Task: estimate the r2SCAN+rVV10 result for the etch step (*N)SiF3 + HF(g) + H2O(g) → *NH + H2O(g) + SiF4(g) (HF breaking the last Si-N back bond, with H2O as the proton's relay; once the site has reacted with 2 HF) on (0001) face of beta-Si₃N₄ carrying 6.0 OH and 6.0 NH groups per square nanometer (simulation cell of 1.50 nm²) (remark: one edge is a state of the slab's back; the surface is metastable, as it has a lower form).
Answer: highest occupied level of the slab relative to the vacuum level before reaction -6.47 eV, LUMO level of the slab before the etch step (E_vac = 0) -1.86 eV, slab HOMO energy vs. vacuum after reaction, with any gas-phase product removed -6.42 eV and slab LUMO energy vs. vacuum after reaction, with any gas-phase product removed -1.78 eV

Q: What does r2SCAN+rVV10 give for fluorinated α-Al2O3(0001), with 15.3 bridging F per nm², after replacing 1.5 O per nm² by 2 F each (1.37 nm² cell) (remark: a rebuilt layer, which a real surface needn't reach)?
A: The slab VBM vs. vacuum is -9.22 eV and the conduction band minimum of the slab relative to vacuum is -2.59 eV.

Q: What does r2SCAN+rVV10 give for the etch step (*Si)2SnF2 + HF(g) → (*Si)SnF3 + *SiH (HF breaking the Sn-Si back bond; once the site has reacted with 1 F2; Sn in place of the reacting Si atom) on (2×1) Si(100) with one fluorine atom chemisorbed on each atom of the surface dimers (simulation cell of 1.18 nm²) (remark: its k-points omit Γ, so the gap may be too wide)?
A: The highest occupied level of the slab relative to the vacuum level before reaction is -6.92 eV and the LUMO level of the slab before the etch step (E_vac = 0) is -5.52 eV.

Task: estimate the r2SCAN+rVV10 result for initially bare Ge(100), with buckled dimers (p(2×2)), after adsorbing 3.1 HF per nm² (1.28 nm² cell) (remark: this method missed its lab check on level shifts).
Answer: slab VBM vs. vacuum -6.07 eV and conduction band minimum of the slab relative to vacuum -4.67 eV

Task: estimate the r2SCAN+rVV10 result for Si0.5Ge0.5(100)-(2×1), with one Cl on each dimer atom (1.22 nm² cell) (remark: one random arrangement of the alloy).
Answer: HOMO level of the slab relative to vacuum -6.31 eV and conduction band minimum of the slab relative to vacuum -4.83 eV

Q: What does r2SCAN+rVV10 give for the etch step *GaF3 + HCl(g) → *GaF3-Cl + H (on 1 O) (HCl splitting its H-Cl bond) on fluorinated β-Ga2O3(010), with 2.9 terminal F and 8.7 bridging F per nm² (simulation cell of 1.37 nm²) (remark: the surface is metastable, as it has a lower form)?
A: The highest occupied level of the slab relative to the vacuum level before reaction is -8.95 eV, the LUMO level of the slab before the etch step (E_vac = 0) is -5.68 eV and the Δμ_⊥ per cell (initial surface → TS, outward positive) is -0.28 e Å.

Q: What does r2SCAN+rVV10 give for an a-HfO₂ surface after ligand exchange of 6.7 OH/nm² by Cl, starting from 6.7 OH/nm² (surface area of 1.20 nm² per cell) (remark: a rebuilt layer, which a real surface needn't reach; one patch of a glass that a learned potential made)?
A: The slab VBM vs. vacuum is -7.89 eV and the conduction band minimum of the slab relative to vacuum is -3.67 eV.

Task: estimate the r2SCAN+rVV10 result for a full inhibitor layer of tris(dimethylamino)(methyl)silane (bound by SiMe(NMe2)3 + H* → SiC5H15N2* + C2H7N) on OH-terminated amorphous SiO₂ (4.1 OH nm⁻²) (1.45 nm² periodic slab, molecular surface concentration 1.4 nm⁻²) (remark: one patch of a glass that a learned potential made; the slab has a lower form).
Answer: HOMO level of the slab relative to vacuum -4.87 eV and conduction band minimum of the slab relative to vacuum -1.19 eV

Q: What does HSE06//r2SCAN+rVV10 give for hydroxylated wurtzite ZnO(0001), with 5.6 bridging OH per nm², after replacing 5.5 OH per nm² by F (1.08 nm² cell) (remark: the polar slab has an unscreened field)?
A: The slab VBM vs. vacuum is -7.64 eV and the conduction band minimum of the slab relative to vacuum is -4.71 eV.

Q: What does r2SCAN+rVV10 give for the etch step *Ga + *OH + HBr(g) → *Ga-Br + H2O(g) (HBr turning OH into H2O) on GaN(101̄0) surface with one OH on every surface Ga atom and one H on every surface N atom (simulation cell of 0.99 nm²)?
A: The highest occupied level of the slab relative to the vacuum level before reaction is -6.52 eV, the LUMO level of the slab before the etch step (E_vac = 0) is -3.64 eV, the slab HOMO energy vs. vacuum after reaction, with any gas-phase product removed is -6.79 eV and the slab LUMO energy vs. vacuum after reaction, with any gas-phase product removed is -3.90 eV.

Task: estimate the r2SCAN+rVV10 result for a neutral C atom on N's site in clean AlN(112̄0) slab (in-plane supercell area of 1.07 nm²) (remark: its k-points omit Γ, so the gap may be too wide).
Answer: highest occupied level of the slab (with C in the fifth atomic layer, relative to vacuum) -5.84 eV and lowest unoccupied level of the slab (with C in the fifth atomic layer, relative to vacuum) -4.85 eV

Q: What does r2SCAN+rVV10 give for hydroxylated anatase TiO2(001), with 4.7 terminal OH per nm², after adsorbing 1.6 HCl per nm² (1.28 nm² cell)?
A: The slab VBM vs. vacuum is -7.30 eV and the conduction band minimum of the slab relative to vacuum is -5.00 eV.

Task: estimate the r2SCAN+rVV10 result for diamond(100) slab with F surface coverage of 15.8 atoms per square nanometre, built from the bare (2×1) surface with symmetric dimers (surface area of 1.01 nm² per cell) (remark: r2SCAN+rVV10's magnetism here may be an artefact; this method missed its lab check on level shifts).
Answer: slab VBM vs. vacuum -8.27 eV and conduction band minimum of the slab relative to vacuum -4.60 eV

Task: estimate the r2SCAN+rVV10 result for the etch step *Al + *OH + HBr(g) → *Al-Br + H2O(g) (HBr turning OH into H2O) on AlN(0001) with 0.75 ML OH and 0.25 ML H₂O on the top-layer Al sites (simulation cell of 1.00 nm²) (remark: one edge is a state of the slab's back; the polar slab has an unscreened field; the surface is metastable, as it has a lower form).
Answer: highest occupied level of the slab relative to the vacuum level before reaction -6.92 eV and LUMO level of the slab before the etch step (E_vac = 0) -3.44 eV